DFT results

| Compound | System | Method | Remark | Rice–Wang change in the work of separation per antisite atom on the MoSi$_2$ fracture surface (negative if embrittling) [eV] |
|---|---|---|---|---|
| Si substituting for Mo at the coincidence interface of tetragonal MoSi2(110) with Si-terminated 3C-SiC(111) | one antisite atom per 0.71 nm², 4:9 coincidence of surface cells, 0.1° rotation, SiC strained by -2% and -2.3% | PBEsol | the same calculation in r2SCAN missed its lab check; an idealized interface, with no sites tried inside the SiC | -1.18 |